Simulation summary

With DFT-HSE06, we obtain for an yttrium–lithium defect pair (Y(Hf)–Li(i)) in monoclinic HfO2 (P21/c, #14) (charge +1, spin 1/2, about C1 symmetry, nucleus: Li with 5 O at 1.80 to 2.19 Å and 3 Hf at 2.43 to 2.81 Å, part of the defect, 5.15 Å from the atom with the most spin) (remark: a lower, rearranged state exists) a smallest-magnitude principal component of the ⁷Li HFC tensor of -0.21 MHz, an intermediate-magnitude principal component of the ⁷Li HFC tensor of -0.25 MHz and a largest-magnitude principal value of the ⁷Li hyperfine tensor of 0.39 MHz.
Calculations on a lithium–phosphorus defect pair (Li(Ga)–P(N)) in wurtzite GaN (charge +1, spin 1/2, about C1 symmetry, nucleus: Li with 3 N at 1.88 to 2.00 Å, 1 P at 2.28 Å and 3 Ga at 2.49 to 2.72 Å, part of the defect, 2.28 Å from the atom with the most spin) with DFT-HSE06 (remark: this charge is never the stable one) yield a smallest-magnitude principal component of the ⁷Li HFC tensor of 5.63 MHz, an intermediate-magnitude principal component of the ⁷Li HFC tensor of 5.97 MHz and a largest-magnitude principal value of the ⁷Li hyperfine tensor of 9.28 MHz.
Calculations on a boron–lithium defect pair (B(Si)–Li(i)) in α-quartz SiO2 (charge -1, spin 1/2, about C1 symmetry, nucleus: Li with 3 O at 1.86 to 2.09 Å, 1 B at 2.42 Å and 1 Si at 2.60 Å, part of the defect, 2.6 Å from the atom with the most spin) with DFT-HSE06 (remark: this charge is never the stable one) yield a smallest-magnitude principal component of the ⁷Li HFC tensor of 41.1 MHz, an intermediate-magnitude principal component of the ⁷Li HFC tensor of 41.3 MHz and a largest-magnitude principal value of the ⁷Li hyperfine tensor of 53.7 MHz.
With DFT-HSE06, we obtain for a copper–lithium defect pair (Cu(Zn)–Li(i)) in zincite (ZnO) (charge +1, spin 1/2, about C1 symmetry, nucleus: Li with 3 O at 1.87 to 1.97 Å, 1 Cu at 2.41 Å and 5 Zn at 2.41 to 2.54 Å, part of the defect, 2.41 Å from the atom with the most spin) a smallest-magnitude principal component of the ⁷Li HFC tensor of 2.29 MHz, an intermediate-magnitude principal component of the ⁷Li HFC tensor of -2.55 MHz and a largest-magnitude principal value of the ⁷Li hyperfine tensor of -2.78 MHz.